## Ba2HfZrSn4O14 (C2)
PBEsol results
formation energy: -2.35 eV/atom

## Cd4ZnSc6Si (#38)
N12 results
remark: doubtful: it includes the strain energy of another functional's geometry
formation energy: -0.33 eV/atom

## Ni8Hf (#139)
r2SCAN results
remark: doubtful: it includes the strain energy of another functional's geometry
formation energy: -0.17 eV/atom

## ordered Cd0.2Hg0.8S0.2Se0.8 (#44)
PBEsol results
formation energy: -0.27 eV/atom

## TaAg2CuSSe3 (#8)
PBEsol results
formation energy: -0.45 eV/atom

## cobaltite (cobalt sulfarsenide)
r2SCAN results
formation energy: -0.50 eV/atom

## Cu2Sn3 (R-3c)
HSE06 results
remark: doubtful: it includes the strain energy of another functional's geometry
formation energy: 0.10 eV/atom

## Co2AuCu3Sn6 (P312)
PBEsol results
formation energy: -0.09 eV/atom

## Bi2ScZr3La4Sb2 (#5)
PET-OMat-S (machine-learned potential) results
formation energy: -0.71 eV/atom

## Sr8BaAs6 (#148)
LDA results
remark: doubtful: it includes the strain energy of another functional's geometry
formation energy: -1.15 eV/atom

## Ni16Fe6CoMn (#65)
HSE06 results
formation energy: -0.21 eV/atom

## Pb3CdS4 (Imm2)
optB88-vdW results
formation energy: -0.66 eV/atom